DFT results

crystal, case, method, remark, "energy of molecular adsorption, with negative values meaning bound [eV]"
amorphous SiO2 with 4.1 OH per nm², "H2 adsorbed on a full inhibitor layer of butylphosphonic acid (bound by BuPO3H2 + OH* → PC4H10O3* + H2O; 3.4 per nm²), 1.45 nm² cell", ωB97M-V//r2SCAN+rVV10, r2SCAN+rVV10 missed its lab check on layers' densities and losses; one patch of a glass that a learned potential made; the slab has a lower form, -0.15